With LAK on r2SCAN geometries, we obtain for an O atom (bonded to 1 In and 2 Zn; 3.25 Å from the defect) at interstitial H (charge -1; as H on metal; nearest metals Ga at 1.8 Å, In at 2.1 Å, Ga at 2.5 Å, Zn at 2.6 Å and Ga at 2.6 Å) in amorphous multicomponent oxide with In, Ga and Zn cations in a mole ratio of 1:3:2 (remark: such values missed their lab check; a learned potential made the glass; usually not the lowest form at this charge) an oxygen-17 quadrupolar coupling C_Q of 4.31 MHz.

Calculations on adsorbed NH₂NH on Mo(321) with preadsorbed I at 6.3 atoms/nm² (in-plane cell area 1.11 nm²) with rev-vdW-DF2 yield a d_min(N–Mo), adsorbate N to surface Mo of 2.12 Å, an internal N-H bond length of the adsorbate of 1.03 Å and a N-N bond length of the adsorbed species of 1.45 Å.

Calculations on monoclinic (P21/c) HfO2 with Sc on 6.25% of the cation sites and compensating vacancies on 1.56% of the O sites (clamped to the polar phase's (001) plane at +2% biaxial strain, in its own lowest orientation, one quasi-random Hf30Sc2O63 cell) with GGA-PBEsol (remark: not checked against measurements) yield a ΔE vs. polar Pca21 film of -92.1 meV per formula unit.

Calculations on vacancy-assisted iron migration in OsAl (Pm3̄m) (substitutional on the Al site, paired with an Al vacancy, chemical potentials limited by the elemental phases or spontaneous vacancy formation, competing compounds neglected) with r²SCAN (remark: this method missed its lab check; diffusion in real samples may be far faster) yield an activation energy for diffusion including vacancy formation in the osmium-rich limit of 7.01 eV and an activation energy for diffusion including vacancy formation in the aluminum-rich limit of 7.90 eV.

With transition-state theory on PBEsol with r2SCAN+rVV10's prefactor, we obtain for a single Ti atom adsorbed at the B step edge (triangular microfacet) of Os(0001) (remark: the same calculation in r2SCAN+rVV10 missed its lab check on barriers) a hop frequency per pathway on the terrace at 25 °C of 240000 s⁻¹, a hop frequency per pathway on the terrace at 100 °C of 6.6e+06 s⁻¹, a hop frequency per pathway on the terrace at 250 °C of 2.9e+08 s⁻¹ and a hop frequency per pathway on the terrace at 400 °C of 2.4e+09 s⁻¹.

Calculations on a nitrogen–silicon defect pair (Nᵢ–Si_Ga) in gallium mononitride (charge +1, spin 1/2, about Cs symmetry, nucleus: N with 4 Ga at 1.92 to 1.95 Å, 2.85 Å from the atom with the most spin, mean of 2 alike) with HSE yield a ¹⁴N isotropic hyperfine coupling constant of 4.40 MHz, a ¹⁴N dipolar HFCC A_dip (A∥ = A_iso + 2A_dip) of 1.23 MHz, a ¹⁴N quadrupole coupling constant e²qQ/h of -0.66 MHz, an asymmetry parameter of the electric-field-gradient (EFG) tensor of 0.52, a site spin magnetisation (Voronoi-cell integration) of 0.021 electrons and a N_s↑ − N_s↓ in the atom's PAW sphere of 0.002 electrons.

Calculations on the reaction Si-O + H2S → Si-SH + H-O of one molecule with one Si-O bond in phosphosilicate glass (P/Si molar ratio 0.125, simulated as Si₃₂P₄O₇₄) (bare site, one Si–O bond (1.63 Å, Si–O–Si angle 127°) chosen for a low-lying TS, with 4 O around the Si to be attacked and 2 Si around the leaving O) with r2SCAN+rVV10 (remark: the glass is a bond-switching model) yield a Bader effective charge of the Si being attacked of 3.27 e and a q_Bader(leaving O) of -1.62 e.

Calculations on the second transition state in the aqueous cleavage of the Si-O bond of SiF3-OSiH3 (a cluster model of SiO2) by H2O2 (keeping its O-O bond) (3 further explicit waters, etchant at 1 mol/L, associative path; at this point: H transfer) with B3LYP-D4/C-PCM yield a Si(central)–O(leaving) bond length of 1.639 Å and an imaginary frequency (absolute value) of 502 1/cm.

Calculations on gaseous AsN (name: arsenic mononitride) with binary-encounter-Bethe (BEB) theory on Hartree-Fock orbitals with an ωB97M-V threshold (remark: not checked against measurements) yield a total electron impact ionisation cross-section at 12 eV of 0.237 Å² and a total electron impact ionisation cross-section at 15 eV of 1.19 Å².

Calculations on a surface Ta atom (bonded to H and 10 Ta, and to Si of the adsorbate; level with the adsorbate-free surface's top heavy atom; one of 2 alike) beside the adsorbed product of the step SiH3* → SiH2* + H* (earlier: SiH4 dissociates at its bond to H) on clean Ta(110) (coverage 0.81 × 10¹⁴ cm⁻²) with RPBE ΔSCF on r2SCAN+rVV10 geometries (remark: its lab check passed, but had no case like this; the product may have lower forms) yield a Ta 4f7/2 BE (vs. E_F, one-point calibration to experiment) of 21.79 eV and a Ta 4f7/2 binding energy shift relative to the substrate peak of 0.22 eV.

Calculations on a Ga atom (with a share of the trapped electrons; neighbours O at 1.89, 1.92 and 1.96 Å; nearest metal Zn at 2.56 Å; 1.62 Å from the defect) at an O vacancy (charge 0; the missing O was bonded to 1 Ga and 2 Zn; nearest metals Zn at 1.3 Å, Ga at 1.6 Å, Ga at 2.8 Å, Zn at 2.9 Å and Zn at 3.4 Å) in amorphous multicomponent oxide with In, Ga and Zn cations in a mole ratio of 1:3:6 with r²SCAN (remark: not checked against measurements; a learned potential made the glass; with the core hole its sign may differ) yield a Ga 1s binding energy shift in the initial-state approximation, relative to the Ga mean in the pristine film of -0.07 eV and a Ga 1s binding energy shift in the initial-state approximation, relative to the same atom without the defect of 0.53 eV.

Calculations on the third transition state for Si–N bond breaking in aqueous silicon nitride etching by H2O with the aid of NH₃ (cluster model Si(NH₂)(OH)₂-NHSiH₃) (3 further explicit waters, etchant at 1 mol/L, associative path; at this point: H transfer) with ωB97M-V/SMD//B3LYP-D4 yield a Si-N Wiberg bond order (bond to the leaving group) of 0.52, an IAO net charge q(Si) of the central atom of 1.82 e and a leaving-nitrogen IAO charge of -1.04 e.

Calculations on interstitial O at the Si core of the vacancy-type Frank partial dislocation in carborundum (P6₃mc) (4H, 1/4[0001] Burgers vector, ⟨11-20⟩ line, (0001) fault, lowest core configuration found, one defect per 12.3 Å of dislocation line) with r²SCAN (remark: this method missed its lab check in Si; the clean core has a lower form, which was corrected for) yield a dislocation binding energy of the defect with charge 0, positive if attractive of 5.75 eV.

With rev-vdW-DF2, we obtain for the band of the N-H stretch of NH bonded to Hf and Si (one mode per cell) at the reacting site after the step N-H* + HfCl4 → N-HfCl3* + HCl on NH₂/NH-terminated amorphous Si₃N₄ (4.3 NH₂/nm², 4.3 NH/nm²) (in-plane cell area of 1.2 nm²) (remark: one small patch, and a learned potential made the glass; the product may have lower forms) a mean length of the bonds involved in the stretch of 1.023 Å.

Calculations on Se-substituted AlAs (F-43m, 3.12% Se occupancy on the As site, 6.8×10²⁰ cm⁻³) (periodic dopants in charge state q = 0, undoped lattice parameters from r2SCAN, w/o SOC) with LAK on r2SCAN geometries (remark: the same calculation in HSE06 missed its lab check) yield a height of the Fermi level above the valence band top of 2.474 eV, an optical m* for n-type carriers of 0.436 m0 and a plasma energy E_p without background dielectric screening of 1.47 eV.

With LC-ωPBE-D3(BJ)/SMD//B3LYP-D4, we obtain for the aqueous cleavage of the Ti-O bond of Ti(OH)3-OTi(OH)3 (a cluster model of TiO2) by HF2⁻ with NH4⁺ (3 further explicit waters, etchant at 1 mol/L, its parts already together, an alternative to the lowest path found, a path on which the metal first binds the new group) (remark: this method missed its lab check; the metal has fewer neighbors than in many solids, so may react far more easily than its film; the metal may hold too few waters; ωB97M-V's barriers on metals are below measured ones; forms with a further bridge, which can be much lower, were left out) a largest free energy barrier at 25 °C measured from the reactants or any preceding minimum of 55.5 kJ mol⁻¹.

With HSE06 on r2SCAN geometries, we obtain for an O atom (bonded to 3 Ga at 1.82 to 1.96 Å) in non-crystalline In-Ga oxide of metal composition In:Ga = 1:5 (quenched sample no. 8, free of defects) (remark: such values missed their lab check; a learned potential made the glass) an oxygen-17 quadrupolar coupling C_Q of 6.37 MHz.

Calculations on a slab model of the tetragonal HfO₂ (101) surface (P42/nmc, free-standing, 6 cation layers) ((hkl) referred to 3.6 × 3.6 × 5.2 Å, 2 H₂O taken up on each face, 2 Y-for-Hf substitution and 1 O vacancy per 45 Å² cell, dopants in the middle layers) with r2SCAN+rVV10 (remark: not checked against measurements; the doped film is only metastable; sensitive to the arrangement of H) yield a mean change on doping in the bond vectors of cation layer 1, counted from the face with the higher vacuum level before doping of 0.05 Å, a mean change on doping in the bond vectors of cation layer 2, counted from the face with the higher vacuum level before doping of 0.10 Å, a mean change on doping in the bond vectors of cation layer 3, counted from the face with the higher vacuum level before doping of 0.22 Å, a mean change on doping in the bond vectors of cation layer 4, counted from the face with the higher vacuum level before doping of 0.49 Å, a mean change on doping in the bond vectors of cation layer 5, counted from the face with the higher vacuum level before doping of 0.42 Å and a mean change on doping in the bond vectors of cation layer 6, counted from the face with the higher vacuum level before doping of 0.17 Å.

Calculations on a Si atom (bonded to H and 3 N, and to O of the surface) of intact adsorbed SiH(NMe2)3 on bare monoclinic HfO2(-111) (coverage 0.76 per nm²) with PBEsol ΔSCF on r2SCAN+rVV10 geometries (remark: its lab check passed, but had no case like this) yield a Si 2p3/2 binding energy (referenced to the vacuum level of the adsorbate-free surface, calibrated to one measured line) of 106.78 eV.

With r2SCAN+rVV10, we obtain for a 2-atom Nb cluster on α-cristobalite SiO2(101) with 4.9 single silanols per nm² (lowest form found, unreacted with the surface) (remark: this method missed its lab check; rests on an intact structure that is metastable against reacting with the surface) a binding energy per atom relative to isolated adatoms (positive = bound) of 1.62 eV, an energy to remove one atom from the cluster as an isolated adatom of 3.24 eV, a per-atom energy with the bulk metal as zero of 4.10 eV and an E_b/n relative to isolated gas-phase atoms (positive = bound) of 2.66 eV.

Calculations on a Si atom (bonded to 4 C at 1.84 to 1.93 Å; 2.1 Å from the defect's centre; 1.1 Å into the 4H-SiC from the interface) at interstitial H (charge -1; 1.7 Å into the 4H-SiC from the interface) in a stack of SiO₂ on a 4H-SiC(11̄00) substrate with HSE (remark: one small model of the interface) yield a net charge on Si from ground-state IAO population analysis of 1.10 e.

With binary-encounter-Bethe (BEB) theory on G0W0 levels//ωB97X-D3(BJ), we obtain for gaseous Bi(SH) (name: (sulfanyl)bismuth) (remark: not checked against measurements) a total electron impact ionisation cross-section at 8 eV of 0.0330 Å², a total electron impact ionisation cross-section at 10 eV of 0.732 Å², a total electron impact ionisation cross-section at 12 eV of 2.00 Å², a total electron impact ionisation cross-section at 15 eV of 3.85 Å², a total electron impact ionisation cross-section at 20 eV of 6.24 Å² and a total electron impact ionisation cross-section at 30 eV of 8.89 Å².

With ωB97M-V/SMD//B3LYP-D4, we obtain for the aqueous cleavage of the Si-Cl bond of Si(SiH3)3-Cl (a cluster model of silicon after a halogen's etch) by OH⁻ (2 further explicit waters, etchant at 1 mol/L, direct path with no adduct) (remark: this method missed its lab check; no saddle was found, so a constrained structure stands in for it) a Gibbs free energy of the transition state (Si–O formation, Si–Cl cleavage and H transfer) relative to the separated reactants at 25 °C of 32.7 kJ mol⁻¹.

With HSE06 ΔSCF, we obtain for a Hf atom (bonded to 5 O at 2.00 to 2.63 Å and 1 Hf at 3.24 Å; 1.7 Å from the defect's centre; 1.1 Å into the monoclinic HfO2 from the interface) at an O vacancy (charge 0; 0.7 Å into the monoclinic HfO2 from the interface) in a stack of (001)-oriented monoclinic HfO₂ on amorphous SiO₂ (remark: atoms' shifts narrowly missed their lab check; one small model of the interface; the frozen core made Hf's shifts 21% too large in test molecules) a Hf 4f core-level shift relative to the mean binding energy inside the defect-free monoclinic HfO₂ of -0.69 eV.